Calculated properties

crystal	symmetry	functional	result
Bi2SSeTe	Pm	r²SCAN+D3(BJ)	theoretical minimum vertical band gap 0.582 eV
V2W4C3N3	P3m1	PET-OMat-S (machine-learned potential)	volume per atom 10.0 Å3/atom